| compound | symmetry | system | functional | remark | result |
|---|---|---|---|---|---|
| ordered Hf0.5Zr0.5O2 | No. 7 | +1.5% biaxial strain parallel to (010) | DFT (PBE) | - | longest distance from Zr to its first shell of neighbours 2.319 Å; strain normal to the (010) plane -0.991 % |
| Hg4Cr2As3I3 | Pm | +1.5% biaxial strain in the (100) plane | DFT-LDA | - | density of states within about 0.4 eV of the Fermi level 0.240 states/eV per atom; spin polarisation near the Fermi level 69.93 %; largest spin moment on one atom 4.246 μB |
| ordered Sc0.5In0.5N | No. 12 | -1.5% biaxial strain parallel to (001) | DFT (PBEsol) | - | lattice constant a 10.53 Å; lattice constant b 3.184 Å; lattice constant c 5.628 Å; density 6.685 g/cm³; mean distance to the nearest neighbour 2.227 Å; shortest distance from Sc to its first shell of neighbours 2.196 Å |
| CoNbS4 | P-6m2 | - | PBE+D3(BJ) | - | density of states within about 0.2 eV of the Fermi level 0.749 states/eV per atom |
| SnGe2Se3 | No. 12 | at p = 6 GPa | DFT (PBE) | - | lattice constant a 20.64 Å; lattice constant b 3.969 Å; lattice constant c 6.907 Å; density 6.230 g/cm³; mean distance to the nearest neighbour 2.768 Å; shortest distance from Ge to its first shell of neighbours 2.735 Å |
| ordered W0.75Mo0.25SeTe | No. 6 | +1.2% uniaxial strain parallel to [100] | DFT-LDA | - | hole mass (harmonic mean over directions) 1.175 m_e |
| KLaNBr | No. 160 | - | AM05 | - | formation energy -1.5 eV/atom |
| aluminum niobate (AlNbO4) | No. 115 | - | HSEsol | - | theoretical band gap 3.6 eV |
| AuAgPb3 | No. 5 | - | DFT-LDA | - | density of states within about 0.2 eV of the Fermi level 0.433 states/eV per atom |
| ordered Cd0.25Zn0.75O | No. 8 | -2% biaxial strain parallel to (100) | PBE+D3 | - | hole mass (harmonic mean over directions) 0.246 m_e |
| Eu2Ir3Ga9 | Cmcm | - | PBE+U | - | lattice constant a 13.15 Å; lattice constant b 7.689 Å; lattice constant c 9.845 Å |
| GeSSe | C2 | C2 order | PET-MAD-S 1.6 (machine-learned potential) | - | bulk modulus 23 GPa |
| La2TiFeO6 | P4/mmm | - | SevenNet-l3i5 (machine-learned potential) | - | volume 13 Å³/atom |
| Mn2FeNi3 | No. 47 | - | DFT (PBEsol) | doubtful | density of states within about 0.2 eV of the Fermi level 1.001 states/eV per atom |
| GeTiSe4 | No. 65 | - | SevenNet-0 (machine-learned potential) | - | volume 24 Å³/atom |
| LaIn2Sn | No. 123 | - | DFT (PBE) | - | lattice constant a 4.732 Å; lattice constant c 4.941 Å; density 7.312 g/cm³; mean distance to the nearest neighbour 3.346 Å; shortest distance from La to its first shell of neighbours 3.346 Å; longest distance from La to its first shell of neighbours 3.421 Å |